cubic PrMg3 [Fm-3m, No. 225] / r²SCAN (remark: 4f levels left out) / calculated Eg: 0.0 eV
monoclinic Tl2Sn2S3 [C2/c, No. 15] / HSE / calculated Eg: 1.1 eV